Crystal, Space group, Theory, Cell volume per atom [Å³/atom]
SrNCl, C2/m, r2SCAN+rVV10, 22.6